First-principles data

| crystal | system | method | remark | nuclear quadrupole coupling constant C_Q of ¹⁷O [MHz] |
|---|---|---|---|---|
| amorphous InGaZnO4 generated with a cooling rate of 270 K/ps | O atom (bonded to 2 In and 2 Zn at 1.98 to 2.27 Å), non-defective cell, melt-quench realization 5 | r2SCAN with semicore states | such values missed their lab check; a learned potential made the glass; the sign means little, as η is near 1 | -1.19 |